Calculated properties

1. Co2Al9 (P21/c), r2SCAN structure, axes a < b < c: LAK + Boltzmann transport with a constant mean free path (remark: the same calculation in r2SCAN missed its lab check; so anisotropic that a polycrystal's value can lie far from the mean) direction-averaged ordinary low-field Hall coefficient RH at 295 K (negative for electrons) 2.67 ×10⁻¹⁰ m³/C